Formula	Symmetry	Case	Theory	Remark	Highest phonon wavenumber at q = 0 (without LO–TO splitting) [cm-1]
TaWN2	Pmm2	+3% isotropic strain within the (010) plane	PET-OMat-S (machine-learned potential)	without LO-TO splitting	539
TiReSi	P-62m	+3% strain along [0001], no Poisson relaxation	GGA-PBE	without LO-TO splitting	453
PbCdSeTe	R3m	+1.6% strain along [0001], no Poisson relaxation	GGA-PBEsol	without LO-TO splitting	128
hexagonal NbB2	-	-	optB88-vdW	without LO-TO splitting	750